Crystal & Method & ηQ(Li) & Quadrupole coupling constant CQ of ⁷Li [MHz] \\
\hline
argyrodite Li6O(PO4)Cl & r2SCAN+rVV10 & 0.82 & 0.290 \\